Computed values

Compound; Symmetry; Case; Theory; Remark; Result
rhombohedral Rb2Hg(SeO3)2; R-3m; -; r2SCAN; -; "minimum Se–O interatomic distance 1.70 angstrom; minimum Hg–O interatomic distance 2.41 angstrom; minimum Rb–O interatomic distance 2.96 angstrom"
monoclinic InSbS; Cm; -; r²SCAN+rVV10; -; "DOS effective mass m*_DOS (holes) 1.4 m_0; valence-band effective DOS at 300 K 4e+19 cm⁻³; ΔE(VB1–VB2) 0.32 eV"
rhombohedral Zr3NbTe8; R-3m; -; r²SCAN+rVV10; -; enthalpy of formation -0.89 eV/atom
monoclinic AgAu7In2Sb2; C2/m; Mössbauer hyperfine parameters of 121Sb; r2SCAN; -; "isomer shift at Sb nuclei (InSb standard) -2.30 mm/s; Sb quadrupole interaction eQV_zz -4.72 mm/s; electric field gradient V_zz at Sb 10.8 ×10²¹ V/m²; (V_xx − V_yy)/V_zz at the Sb site 0.46"
B2 PrMg; -; -; r2SCAN; metallic, and in good metals electrons carry most of the heat; "electronic heat conductivity λ_e at 300 K by the Wiedemann–Franz–Lorenz law 13 W/(m K); bulk-to-shear modulus ratio 1.64; P-wave velocity V_P 3.88 km/s; transverse sound velocity 2.25 km/s; mean sound speed 2.50 km/s; characteristic Debye temperature Θ 239 K; κ_min 0.48 W/(m K)"
monoclinic Ni3RhAs8; P2/m; -; r2SCAN; -; "plasma frequency ω_p 3.37 eV; root-mean-square Fermi velocity 5.44 ×10⁵ m/s; electrical resistivity times electron MFP 24.6 ×10⁻¹⁶ Ω m²; minimum unscreened plasma frequency 2.52 eV; largest principal value of ω_p 4.26 eV; resistivity scaling figure of merit ρλ for the best axis 15.4 ×10⁻¹⁶ Ω m²"
trigonal Eu3ZnNb2O9; P-3m1; -; r2SCAN; -; electron band mass 0.79 m_0
tetragonal Zr2Ru5AlB2; P4/mbm; -; r2SCAN; -; "Im ε_inter at ħω = 3 eV 20; Im ε_inter at ħω = 5 eV 12"
orthorhombic CH10AlFN2O6P2; Cmcm; -; r²SCAN+rVV10; -; "carbon 2p occupation number per atom 3.6; carbon 2p band centre (filled states only, valence band top at zero) -3.53 eV; phosphorus 3p occupation number per atom 1.2; phosphorus 3p band centre (filled states only, valence band top at zero) -4.48 eV; oxygen 2p occupation number per atom 5.1; oxygen 2p band centre (filled states only, valence band top at zero) -2.16 eV"
tetragonal CaSc2In3; P4/mmm; -; r2SCAN; -; (ρλ)_max (worst transport axis) 37.4 ×10⁻¹⁶ Ω m²
tetragonal Ni8Sn; I4/mmm; -; r2SCAN; -; "Im ε_inter at ħω = 3 eV 10; Im ε_inter at ħω = 5 eV 6.9"
defect stannite CdIn2Te4; -; -; r²SCAN+rVV10 shifted to the HSE06 gap; -; "long-wavelength refractive index 2.91; ε_∞ 8.47; 589 nm refractive index 3.39; zero-frequency electronic birefringence Δn(0) 0.021; birefringence Δn at 589 nm 0.076; E_onset (direct absorption, α = 1/μm) 1.44 eV"
monoclinic Rb8At3Br4; C2/m; -; r²SCAN+rVV10; -; volume per atom 49.1 A^3/atom
Ag3As; I4/mmm; -; r2SCAN; -; "real part of the dielectric constant at a wavelength of 633 nm -2.5; dielectric loss factor ε″ at 633 nm wavelength 18"
monoclinic KRhF4; P21/c; -; r2SCAN; -; electron band mass 4.10 m_0
hexagonal LaSc2Zn6; P6/mmm; -; r2SCAN; -; DOS(E_F) 0.60 per eV per atom
orthorhombic ScMg2Au2; Pmmn; -; r2SCAN; -; volume per atom 20.8 A^3/atom
Sr4Ce3PuN8; R-3m; -; r²SCAN shifted to the HSE06 gap; -; "calculated absorption onset energy minus bandgap 0.03 eV; E_onset (direct absorption, α = 10/μm) 2.21 eV; optical absorption coefficient for vertical transitions at a wavelength of 589 nm 7.1 per μm; limiting efficiency of a 0.5-micrometre-thick solar cell based on the direct absorption spectrum 30.7 %"
tetragonal Ni2RhZnN; P4/mmm; -; r2SCAN; -; DOS(E_F) 0.76 per eV per atom
orthorhombic Hf3SnC; Cmcm; -; r2SCAN; -; "modulus of rigidity (G) 83.1 GPa; modulus of elasticity in tension 209 GPa; Poisson ratio 0.26; crystal density 12.2 g cm⁻³; bulk modulus 140 GPa; elastic anisotropy (universal index) 0.77"
tetragonal MgHgS2; I-42d; -; r²SCAN shifted to the HSE06 gap; -; "long-wavelength refractive index 2.32; ε_∞ 5.38; 589 nm refractive index 2.53; zero-frequency electronic birefringence Δn(0) 0.016; birefringence Δn at 589 nm 0.007; E_onset (direct absorption, α = 1/μm) 2.32 eV"
tetragonal TmCu2Ge2; I4/mmm; -; r2SCAN; -; "minimum Cu–Ge interatomic distance 2.41 angstrom; minimum Tm–Ge interatomic distance 3.07 angstrom"
SrAg2Te2; Pnma; -; r²SCAN+rVV10; -; volume per atom 28.3 A^3/atom
orthorhombic LaCu4Ge2; Cmmm; -; r2SCAN; -; "average partial charge on lanthanum by Bader partitioning 1.52 e; average partial charge on copper by Bader partitioning -0.11 e; average partial charge on germanium by Bader partitioning -0.55 e"